DFT results

| formula | symmetry | system | functional | calculated band gap [eV] | experiment |
|---|---|---|---|---|---|
| NbO<sub>10</sub>PTa<sub>2</sub> | Pmm2 | on the lattice of Ta2NbVO10 | PBE0 | 2.4 | - |
| ordered AlSe<sub>0.75</sub>S<sub>0.25</sub> | P3m1 | - | GW (G0W0@PBE) | 2.1 | - |
| hexagonal lanthanum oxide | - | +4.5% shear strain between [1-100] and [11-20] | PBE0@PBE | 6.4 | unstrained La2O3 (hexagonal, P-3m1): band gap = 5.8 eV |
| PSbSr | P4/nmm | +0.8% biaxial strain in the (001) plane | LAK | 0.0 | - |